First-principles data

Task: estimate the optB88-vdW//rev-vdW-DF2 result for the CH<sub>3</sub>CCHC adsorbate on a Sc/Si-terminated ScSi(010) slab (bulk axes c < a < b) (remark: the same calculation in rev-vdW-DF2 missed its lab check).
Answer: E<sub>f</sub> (vs. CH<sub>4</sub>(g), H<sub>2</sub>(g)) 3.90 eV

Task: estimate the RPBE//rev-vdW-DF2 result for Cu(cyclo[CH2CH2CHCHCH2CHCHCH]) adsorbed on Al-terminated θ-CuAl2(001) (remark: the same calculation in rev-vdW-DF2 missed its lab check).
Answer: E<sub>form</sub> (ref. Cu(s), CH<sub>4</sub>(g), H<sub>2</sub>(g)) 9.70 eV

Task: estimate the rev-vdW-DF2 result for Ta((CH3)3CN)(HN(CH3)2)(NH2) adsorbed on N-terminated ε-TaN(10-11) (remark: this method missed its lab check).
Answer: formation energy relative to Ta(s), CH<sub>4</sub>(g), NH<sub>3</sub>(g) and H<sub>2</sub>(g) 0.18 eV

Q: What does r2SCAN+rVV10//rev-vdW-DF2 give for the CH<sub>3</sub>C(CH)NCHCH adsorbate on a Ni/Si-terminated NiSi(010) slab (bulk axes b < a < c) (remark: the same calculation in rev-vdW-DF2 missed its lab check)?
A: The formation energy relative to CH<sub>4</sub>(g), NH<sub>3</sub>(g) and H<sub>2</sub>(g) is 4.76 eV.

Q: What does rev-vdW-DF2 give for Al(acetylacetonato)(CH<sub>3</sub>) on a (111)-oriented Cu substrate (acac: acetylacetonate) (remark: this method missed its lab check)?
A: The formation energy relative to Al(s), CH<sub>4</sub>(g), H<sub>2</sub>O(g) and H<sub>2</sub>(g) is 2.96 eV.

Q: What does HSE06 (relaxed in HSE06) give for interstitial fluorine in amorphous indium zinc oxide (In:Zn = 1:2) (at a site where it rests at charge -1 as a fluoride ion, with F bonded to Zn at 1.97 Å, Zn at 2.05 Å, Zn at 2.40 Å, Fermi level at the conduction band minimum, against ½F2) (remark: a learned potential made the glass; not checked against measurements; one site in one model)?
A: The defect formation energy, q = -1 is -2.84 eV.

Task: estimate the DFT-r2SCAN result for a peroxo species hosting self-trapped holes (charge state +2) in amorphous In-Ga-Zn-O (cation composition 2:1:3) (on atoms within a few Å of an O site at the top of the valence band, originally bonded to Zn at 1.93 Å, In at 2.04 Å, In at 2.07 Å, Fermi level at the conduction band minimum, against the perfect film) (remark: a learned potential made the glass; not checked against measurements, and a related check on crystals missed; one site in one model; the holes would rather be in the valence band).
Answer: defect formation energy, q = +2 2.50 eV

Task: estimate the DFT-HSE06 result for N on O's site in amorphous InGaZnO4 of low density (5.24 g/cm³) (at an O site originally bonded to Ga at 1.80 Å, Ga at 1.87 Å, Zn at 1.95 Å, Fermi level at the conduction band minimum, against ½N2 and ½O2) (remark: a learned potential made the glass; not checked against measurements, and a related check on crystals missed; one site in one model).
Answer: defect formation energy, q = +1 6.06 eV and defect formation energy, q = -1 4.07 eV